Computed values

crystal & case & theory & remark & result \\
\hline
As dangling bond (backed by one Al, one Ga and one In) with added O near the interface of Al2O3 on As-terminated In0.5Ga0.5As(001) & in In0.5Ga0.5As, 0.8 Å from the lower As-terminated In0.5Ga0.5As(001)/Al2O3 interface (no. 2) & hybrid DFT (HSE06) & one site in one model; the defect moves or rebonds away from this site; the site was built around H, so may be tight; a lower structure may be missing; the passivant also bonds to other atoms; not checked against measurements & passivation energy referenced to molecular O2 (negative = exothermic, E_F at mid-gap of In0.5Ga0.5As) -3.13 eV; passivation reaction energy (negative if exothermic) from H2O, releasing H2 (Fermi level at mid-gap of In0.5Ga0.5As) -0.51 eV \\
Si dangling bond (backed by three O) with added O near the interface of SiO2 on Si0.75Ge0.25(001) strained to Si & depth in a-SiO2 = 3.6 Å, relative to interface 2 & DFT (r2SCAN) & one site in one model; the site was built around H, so may be tight; a lower structure may be missing; the passivant also bonds to other atoms; not checked against measurements & passivation energy referenced to molecular O2 (negative = exothermic, E_F at mid-gap of Si0.75Ge0.25) -3.43 eV; passivation reaction energy (negative if exothermic) from H2O, releasing H2 (Fermi level at mid-gap of Si0.75Ge0.25) -0.95 eV \\
C dangling bond (backed by three C, a C on a Si site of the top layer) with added O near the interface of SiO2 on the polar faces of 4H-SiC (model 4) & d = 1.1 Å into 4H-SiC, interface 1: SiO2/Si-face 4H-SiC(0001) & hybrid DFT (HSE06) & one site in one model; the site was built around H, so may be tight; a lower structure may be missing; the defect moves or rebonds away from this site; not checked against measurements & reaction energy ΔE for passivation with O2 molecules as the atom reservoir (ΔE < 0 if exothermic, E_F at midgap in 4H-SiC) -1.60 eV; passivation reaction energy (negative if exothermic) from H2O, releasing H2 (Fermi level at mid-gap of 4H-SiC) 1.02 eV \\